With DFT (r2SCAN), we obtain for Co2AuAgSn4 (C2/m) a volumetric mass density of 9.599 g/cm3, a mean distance to the closest neighbouring atom of 2.614 angstrom, a lattice parameter a of 12.85 angstrom, a cell parameter along the b axis of 4.088 angstrom, a c-axis length of 7.089 angstrom and a β (conventional cell) of 123.5 deg.